DFT results

compound, space group, case, method, theoretical bandgap energy [eV], measured
hexagonal GaN, -, +0.8% biaxial strain parallel to (101̄0), GW (G₀W₀@PBEsol), 2.69, "unstrained GaN (P63mc): band gap 3.3 eV (0 K, direct)"
cuprite Cu₂O, -, -, vdW-DF, 0.43, band gap 2.0 eV (bulk)
Cs₂RbGaF₆, #225, -, mBJ, 8.87, -
rhombohedral BaTiO3, R3m, at 4 GPa, GW (G₀W₀@PBE), 3.96, "BaTiO3 (tetragonal, P4mm) at ambient pressure: band gap 3.3 eV"